{"compound": "Nb atom dissolved interstitially in amorphous W2N", "system": "starting positions at the largest voids, after relaxation, mean over sites", "method": "PBEsol on r²SCAN geometries", "remark": "the same calculation in r2SCAN missed its lab check; a learned potential made the glass; other atoms move most in some hops; the glass settled further at some sites; single hops understate the barrier to diffusion", "lowest single-hop migration barrier [eV]": 1.68, "dissolution energy at the saddle point of the lowest-barrier hop, relative to bulk Nb [eV]": 0.81}
{"compound": "surface-bound SiHI3 on (10-11)-oriented hexagonal MoSi2 with silicon termination", "method": "detailed balance with unit sticking on r²SCAN+rVV10//rev-vdW-DF2", "remark": "the same calculation in rev-vdW-DF2 missed its lab check on binding energies", "log10(k_des/s⁻¹) at 200 °C": 10.5, "log10(k_des/s⁻¹) at 300 °C": 11.6, "log10(k_des/s⁻¹) at 400 °C": 12.3}